Computed values

According to r2SCAN, an additional iridium atom in the amorphous Ti37Al27C36 matrix (initial guess: largest voids, structure relaxed, mean across sites) (remark: a learned potential made the glass) has a m_Ir at the local minimum of 0.0 μB and a shortest interatomic distance from Ir after relaxation of 2.16 angstrom.